Computed values

otherwise H-covered 4H-SiC(11-20), band of the rock of SiH3 bonded to C (mixed with the motion of the slab's own bonds; the higher in wavenumber of 2 such; one mode per cell) at the reacting site after the step SiH4(g) → SiH3* + H* (at two bonded surface atoms (bare Si and bare C)), 1.1 nm² cell
functional: r2SCAN+rVV10
remark: the product may have lower forms
harmonic wavenumber: 656 cm-1
harmonic wavenumber with D in place of H: 500 cm-1

gaseous OsO2, name: osmium dioxide
functional: ωB97X-D3(BJ)
harmonic wavenumber (mode 1 of 3 in ascending order): 227 cm-1
harmonic wavenumber (mode 2 of 3 in ascending order): 1017 cm-1
harmonic wavenumber (mode 3 of 3 in ascending order): 1085 cm-1

clean Si(001)-2×1, band of the antisymmetric Si-Cl stretch of Cl bonded to Si (one mode per cell) at the reacting site after the step SiH2Cl2(g) → SiHCl2* + H* (at the two atoms of one dimer (bare Ge and bare Ge)), 2.4 nm² cell
functional: r2SCAN+rVV10
remark: the product may have lower forms
harmonic wavenumber: 569 cm-1

amorphous SiO2 with a surface OH density of 4.1 nm⁻², gain peak (mostly the symmetric C-H stretch of CH3 bonded to N) in the infrared difference spectrum (after less before, reacting groups only, field normal to the surface, 20 cm-1 line width) of the step O-H* + SiMe3(NMe2) → O-SiMe2(NMe2)* + CH4, A_cell = 1.5 nm²
functional: r2SCAN+rVV10
remark: such values missed their lab check in r2SCAN+rVV10; one small patch, and a learned potential made the glass; noisy force constants; the product may have lower forms
harmonic wavenumber: 2989 cm-1

Ge(110) with adsorbed H covering the rest of the surface, band of the symmetric Ge-H stretch of GeH3 bonded to Ge (one mode per cell) at the reacting site after the step GeH4(g) → GeH3* + H* (at two bonded surface atoms (bare Ge and bare Ge)), A_cell = 1.4 nm²
functional: rev-vdW-DF2
remark: the product may have lower forms
harmonic wavenumber: 2030 cm-1

zinc-blende Si0.5Ge0.5 (F-43m), O-F pair (O_{i}–F_{i}), an ordered alloy, charge -1, Cs symmetry, local vibrational mode: the highest of 7 found about its light atoms, mainly a stretch of Si-O
functional: PBEsol at r2SCAN's lattice
remark: the defect has a further local mode, which wasn't calculated
harmonic wavenumber (64-site cell, one k-point): 905 cm-1

GaN(0001) with OH and H2O coadsorbed in a 3:1 ratio and occupying all top-layer Ga sites, band of the bend of OH bonded to Ga (the lower in wavenumber of 2 such; 2 modes per cell), A_cell = 1.0 nm²
functional: r2SCAN+rVV10
remark: the slab has an unscreened polarization field
harmonic wavenumber (intensity-weighted mean): 875 cm-1
harmonic wavenumber with D in place of H: 655 cm-1

(0001)-oriented α-Al2O3 with a bare surface, band of the antisymmetric N-C stretch of CH3 bonded to N (mixed with the skeletal bend at Al bonded to N and three O; one mode per cell) at the reacting site after the step SiMe3(NMe2) → SiMe3* + NMe2*, A_cell = 1.4 nm²
functional: rev-vdW-DF2
remark: such values missed their lab check in r2SCAN+rVV10; the product may have lower forms
harmonic wavenumber: 1154 cm-1